Crystal & Symmetry & System & Functional & Result \\
\hline
Ga$_2$GeSe & I$\bar{4}$2d, No. 122 & antisite Se on the Ga sublattice, defect formation energy minimized over growth conditions & r²SCAN with HSE06 band edges & formation energy at the VBM for charge state +3 3.37 eV; formation energy at the VBM for charge state +2 2.87 eV; formation energy at the VBM for charge state +1 2.55 eV; formation energy at the VBM for charge state 0 2.73 eV; formation energy at the VBM for charge state -1 3.25 eV \\
dysprosium oxide(01$\bar{1}$1) slab & P$\bar{3}$m1, No. 164 & top layer O, then Dy & r2SCAN meta-GGA & outward displacement of the outermost O atoms relative to the slab centre 0.00 Å \\